compound & symmetry & theory & result \\
\hline
Ga2 Mg1 Se4 & I-42m, no. 121 & r2SCAN+rVV10 & field gradient Vzz (Mg) -0.53 ×10²¹ V/m²; field gradient's asymmetry (Mg) 0.00; quadrupole coupling size (Mg) 2.55 MHz; highest NQR line (Mg) 0.764 MHz; field gradient Vzz (Ga) 0.166 ×10²¹ V/m²; field gradient's asymmetry (Ga) 0.00 \\
urea phase I (CH₄ON₂) & - & r2SCAN+rVV10 & field gradient Vzz (N) -8.01 ×10²¹ V/m²; field gradient's asymmetry (N) 0.29; quadrupole coupling size (N) 3.96 MHz; highest NQR line (N) 3.25 MHz \\
Ag3Zn6Ga2 & C2/m & DFT (r2SCAN) & field gradient Vzz (Ga) -4.58 ×10²¹ V/m²; field gradient's asymmetry (Ga) 0.27; quadrupole coupling size (Ga) 19.0 MHz; highest NQR line (Ga) 9.59 MHz \\
Pb5(AsO4)3Cl & P63/m & DFT (r2SCAN) & field gradient Vzz (As) 2.78 ×10²¹ V/m²; field gradient's asymmetry (As) 0.61; quadrupole coupling size (As) 20.9 MHz; highest NQR line (As) 11.1 MHz; field gradient Vzz (Cl) 1.20 ×10²¹ V/m²; field gradient's asymmetry (Cl) 0.00 \\
As1 Cu1 O5 Ru1 & P-1, no. 2 & DFT (r2SCAN) & field gradient Vzz (Cu) -6.72 ×10²¹ V/m²; field gradient's asymmetry (Cu) 0.69; quadrupole coupling size (Cu) 35.8 MHz; highest NQR line (Cu) 19.2 MHz; field gradient Vzz (As) -4.51 ×10²¹ V/m²; field gradient's asymmetry (As) 0.39 \\
Sc1 Si1 & Pnma, no. 62 & DFT (r2SCAN) & field gradient Vzz (Sc) 0.52 ×10²¹ V/m²; field gradient's asymmetry (Sc) 0.86; quadrupole coupling size (Sc) 2.79 MHz; highest NQR line (Sc) 0.550 MHz; field gradient Vzz (Si) -2.11 ×10²¹ V/m²; field gradient's asymmetry (Si) 0.54 \\
B2 Mn1 Nb1 & Pnma, no. 62 & DFT (r2SCAN) & field gradient Vzz (Nb) 5.09 ×10²¹ V/m²; field gradient's asymmetry (Nb) 0.43; quadrupole coupling size (Nb) 39.4 MHz; highest NQR line (Nb) 6.46 MHz; field gradient Vzz (Mn) -2.73 ×10²¹ V/m²; field gradient's asymmetry (Mn) 0.85 \\
PuHSe & P-6m2 & DFT (r2SCAN) & field gradient Vzz (H) -0.50 ×10²¹ V/m²; field gradient's asymmetry (H) 0.06; quadrupole coupling size (H) 0.034 MHz; highest NQR line (H) 0.026 MHz; field gradient Vzz (Se) 4.65 ×10²¹ V/m²; field gradient's asymmetry (Se) 0.02 \\
Hg2 Mg2 Rh1 & I4/mmm, no. 139 & DFT (r2SCAN) & field gradient Vzz (Mg) 0.71 ×10²¹ V/m²; field gradient's asymmetry (Mg) 0.00; quadrupole coupling size (Mg) 3.41 MHz; highest NQR line (Mg) 1.02 MHz; field gradient Vzz (Rh) 7.32 ×10²¹ V/m²; field gradient's asymmetry (Rh) 0.00 \\
Cl4 Cs2 Sr1 & Pbam, no. 55 & r2SCAN+rVV10 & field gradient Vzz (Cs) -7.17 ×10²¹ V/m²; field gradient's asymmetry (Cs) 0.33; quadrupole coupling size (Cs) 0.595 MHz; highest NQR line (Cs) 0.126 MHz; field gradient Vzz (Sr) 4.81 ×10²¹ V/m²; field gradient's asymmetry (Sr) 0.70 \\
K3 Na2 O6 Tc1 & C2/m, no. 12 & DFT (r2SCAN) & field gradient Vzz (Na) 1.06 ×10²¹ V/m²; field gradient's asymmetry (Na) 0.18; quadrupole coupling size (Na) 2.67 MHz; highest NQR line (Na) 1.34 MHz; field gradient Vzz (Tc) 0.83 ×10²¹ V/m²; field gradient's asymmetry (Tc) 0.12 \\
ordered W₀.₂₅Mo₀.₇₅ & Cmmm, no. 65 & DFT (r2SCAN) & field gradient Vzz (W) 2.74 ×10²¹ V/m²; field gradient's asymmetry (W) 0.96 \\
As4 Cu3 Ni1 Sr2 & P-4m2, no. 115 & DFT (r2SCAN) & field gradient Vzz (Sr) -0.66 ×10²¹ V/m²; field gradient's asymmetry (Sr) 0.75; quadrupole coupling size (Sr) 4.89 MHz; highest NQR line (Sr) 0.777 MHz; field gradient Vzz (Ni) 0.80 ×10²¹ V/m²; field gradient's asymmetry (Ni) 0.00 \\
Ba5MgGa2 & I4/mcm & DFT (r2SCAN) & field gradient Vzz (Mg) -1.18 ×10²¹ V/m²; field gradient's asymmetry (Mg) 0.52; quadrupole coupling size (Mg) 5.69 MHz; highest NQR line (Mg) 1.63 MHz; field gradient Vzz (Ga) -5.57 ×10²¹ V/m²; field gradient's asymmetry (Ga) 0.12 \\
Cu2 Hf3 Ir1 & P-3m1, no. 164 & DFT (r2SCAN) & field gradient Vzz (Cu) 0.59 ×10²¹ V/m²; field gradient's asymmetry (Cu) 0.00; quadrupole coupling size (Cu) 3.13 MHz; highest NQR line (Cu) 1.57 MHz \\
Ba2 Rh5 Si4 & Fmmm, no. 69 & DFT (r2SCAN) & field gradient Vzz (Ba) 16.0 ×10²¹ V/m²; field gradient's asymmetry (Ba) 0.81; quadrupole coupling size (Ba) 91.2 MHz; highest NQR line (Ba) 50.4 MHz; field gradient Vzz (Si) -2.82 ×10²¹ V/m²; field gradient's asymmetry (Si) 0.68 \\
double perovskite Sr₂YbIrO₆ & - & DFT (r2SCAN) & field gradient Vzz (Sr) -4.16 ×10²¹ V/m²; field gradient's asymmetry (Sr) 0.59; quadrupole coupling size (Sr) 30.7 MHz; highest NQR line (Sr) 4.97 MHz \\
Ni2 Se3 Sn1 & R-3m, no. 166 & r2SCAN+rVV10 & field gradient Vzz (Sn) -8.70 ×10²¹ V/m²; field gradient's asymmetry (Sn) 0.00; field gradient Vzz (Se) 4.32 ×10²¹ V/m²; field gradient's asymmetry (Se) 0.57 \\
O6 V2 Zn1 & Pbcn, no. 60 & DFT (r2SCAN) & field gradient Vzz (Zn) 2.16 ×10²¹ V/m²; field gradient's asymmetry (Zn) 0.14; quadrupole coupling size (Zn) 6.37 MHz; highest NQR line (Zn) 1.90 MHz; field gradient Vzz (V) 4.43 ×10²¹ V/m²; field gradient's asymmetry (V) 0.30 \\
Ti3TlC & Pm-3m & DFT (r2SCAN) & field gradient Vzz (Ti) -11.8 ×10²¹ V/m²; field gradient's asymmetry (Ti) 0.00; quadrupole coupling size (Ti) 70.3 MHz; highest NQR line (Ti) 15.1 MHz; field gradient Vzz (Tl) -0.28 ×10²¹ V/m²; field gradient's asymmetry (Tl) 0.00 \\
Mg1 Pd3 Sn1 & C2/c, no. 15 & DFT (r2SCAN) & field gradient Vzz (Mg) 0.11 ×10²¹ V/m²; field gradient's asymmetry (Mg) 0.14; quadrupole coupling size (Mg) 0.545 MHz; highest NQR line (Mg) 0.163 MHz; field gradient Vzz (Sn) 2.60 ×10²¹ V/m²; field gradient's asymmetry (Sn) 0.29 \\
Al3 Mg3 Pd1 Sn2 & P-62m, no. 189 & DFT (r2SCAN) & field gradient Vzz (Sn) 0.33 ×10²¹ V/m²; field gradient's asymmetry (Sn) 0.00 \\
Hf1 La1 Pd6 & P4/mmm, no. 123 & DFT (r2SCAN) & field gradient Vzz (La) -0.96 ×10²¹ V/m²; field gradient's asymmetry (La) 0.00; quadrupole coupling size (La) 4.77 MHz; highest NQR line (La) 1.02 MHz; field gradient Vzz (Hf) -3.29 ×10²¹ V/m²; field gradient's asymmetry (Hf) 0.00 \\
O6 Pd3 Y1 & Cmmm, no. 65 & DFT (r2SCAN) & field gradient Vzz (Y) -8.72 ×10²¹ V/m²; field gradient's asymmetry (Y) 0.33 \\